amorphous Ga2O3, Ga atom (neighbours O at 1.90, 1.92, 1.95 and 2.07 Å; H at 1.60 Å; nearest metal Ga at 2.95 Å; 1.6 Å from the defect) at interstitial H (charge -1; as H on metal; nearest metals Ga at 1.6 Å, Ga at 2.3 Å, Ga at 3.0 Å, Ga at 3.1 Å and Ga at 3.2 Å) by DFT-r2SCAN (remark: not checked against measurements; a learned potential made the glass; usually not the lowest form at this charge; without the cell's charged background, about 0.2 eV higher per unit of positive charge; with the core hole its sign may differ) -> initial-state Ga 1s core-level binding energy shift relative to the Ga average in the defect-free film -0.33 eV, Ga 1s binding energy shift without final-state effects, relative to the same atom in the absence of the defect -0.53 eV
bare 2×2 adatom–rest-atom reconstructed (111) face of Si, N atom (bonded to 2 C and Si, and to Si of the surface) of intact adsorbed SiMe3(NMe2), coverage 0.65 per nm² by r²SCAN ΔSCF on r²SCAN+rVV10 geometries (remark: not checked against measurements; the real surface's full reconstruction is left out) -> N 1s BE shift referenced to N attached to 2 C and one Si in TMSDMA vapor 1.71 eV, initial-state N 1s binding-energy shift vs. N bound to 2 C and Si in gas-phase (dimethylamino)trimethylsilane (DMATMS) 3.90 eV, N 1s binding energy shift due to final-state screening (reference: nitrogen attached to 2 C and one Si in an isolated SiMe3(NMe2) molecule) -2.19 eV
amorphous Ga-Zn mixed oxide with a molar Ga-to-Zn ratio of 1:2, Zn atom (with a share of the trapped electrons; neighbours O at 2.02, 2.06 and 2.10 Å; nearest metal Ga at 2.44 Å; 3.83 Å from the defect) at interstitial H (charge -1; as a hydroxyl; nearest metals Ga at 2.3 Å, Ga at 2.5 Å, Ga at 2.5 Å, Zn at 3.0 Å and Zn at 3.5 Å) by HSE06 ΔSCF on r²SCAN geometries (remark: not checked against measurements; a learned potential made the glass; metals trap two of the electrons, and in HSE06 such forms are almost never as stable as charge +1; without the cell's charged background, about 0.2 eV higher per unit of positive charge) -> Zn 2p core-level shift (CLS) from the mean Zn binding energy in the pristine film -0.43 eV
zinc blende ZnO co-doped with 25% Na and 25% Sc on the cation sites, stress-free, one quasi-random Zn24Na12Sc12O48 cell by DFT (LDA) (remark: not checked against measurements) -> energy relative to the rock salt phase 214.6 meV per formula unit
Co(acac)2 adsorbed on Si-terminated CoSi2(111) precovered with 2.7 N(CH3)2 per nm², 1.49 nm² cell, acac: acetylacetonate by rev-vdW-DF2 -> nearest surface Si distance from adsorbate Co 2.45 Å, shortest Co-Co bond length at the adsorbate/surface interface 2.60 Å, nearest surface Si distance from adsorbate O 1.83 Å, longest carbon-carbon bond length in the adsorbate 1.51 Å, longest cobalt-oxygen bond length in the adsorbate 2.07 Å, longest carbon-oxygen bond length in the adsorbate 1.34 Å
reaction Al(N(CH3)2)2(Cp)* → Al(N(CH3)2)(Cp)* + N(CH3)2* on Al/Cu-terminated η2-CuAl(001) (axes b < c < a) by rev-vdW-DF2 -> aluminum-nitrogen distance in the activated complex (bond being broken) 3.26 Å, imaginary frequency of the transition state (magnitude, rigid slab) 36 cm-1, net charge on the adsorbate at the saddle point (Bader partitioning) -0.62 e, ΔE_ZPE‡ for the forward reaction -0.02 eV
ordered GeSe₀.₇₅S₀.₂₅ (P-1), chromium at the germanium position, an ordered alloy, on the 2i site with 1 S + 2 Se neighbours at a mean 2.53 Å by r²SCAN+rVV10 with HSE06 band edges (remark: less sure for a partly filled d or f shell; this method missed its lab check) -> (+1/0) CTL above the VBM 0.24 eV, (+1/0) CTL below the CBM 1.21 eV, (0/-1) CTL above the VBM 1.14 eV, (0/-1) CTL below the CBM 0.31 eV
*Al(CH₃)Cl → *AlCl + *CH₃ on the Al-terminated (10-11) facet of Ni₂Al₃ by rev-vdW-DF2 (remark: this method missed its lab check; the barrier may be too low, as DFT didn't follow the whole path) -> E_a from the adsorbed reactant 0.42 eV
amorphous In-Ga mixed oxide with a molar In-to-Ga ratio of 3:1, H atom (neighbours In at 1.99 Å (which has 3 O), In at 2.09 Å (5 O), In at 2.31 Å (5 O); nearest O at 2.42 and 2.48 Å) at an O vacancy with one H 2.6 Å away (charge -1; as H on metal; the missing O was bonded to 3 In; the metals nearest to the vacant site are In at 1.6 Å, In at 2.2 Å, In at 2.5 Å, In at 2.8 Å and Ga at 3.0 Å) by HSE06 on r²SCAN geometries (remark: such values missed their lab check, which had only other elements; a learned potential made the glass; it may ionize in a larger cell; metals trap two of the electrons, and in HSE06 such forms are almost never as stable as charge +1) -> ²H quadrupole coupling C_Q (eQV_zz/h) -0.030 MHz, quadrupolar asymmetry 0.71
α-cristobalite SiO2(101) with 4.9 single silanols per nm², band of the antisymmetric deformation of CH3 bonded to Si (6 modes per cell) at the reacting site before the step O-SiMe3* + ZrCp(NMe2)3 → O-Zr(C5H5)(NMe2)2* + SiMe3(NMe2) (earlier: SiMe3(NMe2) binds at O-H and loses NMe2 as HNMe2), 1.6 nm² cell by r²SCAN+rVV10 (remark: not checked against measurements) -> surface-normal component of the infrared intensity per cell 8.4 km/mol
zinc-blende gallium(III) phosphide (F-43m), tantalum at the gallium position, charge 0, spin 1, about Td symmetry, nucleus: P with 4 Ga at 2.35 to 2.36 Å, 5.96 Å from the atom with the most spin, mean of 12 alike by DD-PBE0 on HSE06 geometries -> Voronoi spin population of the atom 0.005 electrons
a-As₂Se₃, one CO molecule, at one cell's bottleneck, centred 1.31 Å from the nearest atom of the undisturbed glass, closest contact O to As 2.96 Å by rev-vdW-DF2 on r²SCAN+rVV10 geometries (remark: not checked against measurements; a learned potential made the glass; a lower path may be missing) -> gas permeation barrier, taken as the maximum insertion energy along the easiest path through the glass with respect to the free gas 0.69 eV, migration barrier from the lowest-energy site to the highest saddle point on the most favorable path through the glass 0.79 eV
surface reaction Al(CH₃)₃Br* + ZrBr₃* → Al(CH₃)₂Br* + Zr(CH₃)Br₃* on an Al-terminated (110) slab of D0_23 ZrAl₃ by optB88-vdW//rev-vdW-DF2 (remark: the same calculation in rev-vdW-DF2 missed its lab check; the saddle is only one stage's, and another may be higher; DFT didn't follow the whole path) -> activation energy relative to the separately adsorbed reactants 0.19 eV
6-atom rhenium cluster supported on hydroxylated α-Al₂O₃(0001) bearing 15.3 bridging OH per square nanometre by r²SCAN+rVV10 (remark: this method missed its lab check; reactions weren't searched for, so a lower one may exist) -> energy of the configuration with broken surface bonds relative to the lowest-energy intact one -2.09 eV
aqueous [Ce(C₂O₄)(H₂O)₇]⁺ ion, capped square antiprismatic, doublet, ligand bound by 2 carboxyl O; ligand, in any protonation state: oxalate by ωB97M-V/SMD//B3LYP-D4 with no outer waters -> highest occupied orbital eigenvalue ε_H -8.804 eV, LUMO energy level (E_LUMO, potentially a diffuse state) 0.323 eV, gas-to-solution transfer energy (continuum solvent model) -592.4 kJ mol⁻¹, dipole moment relative to the centre of mass 29.36 D
Al3Hf (I4/mmm), free-standing 1.17 nm thick (112) film, D022 structure, 5 atomic layers by PBEsol on rescaled r²SCAN geometries -> N(E_F) 0.423 states/(eV atom)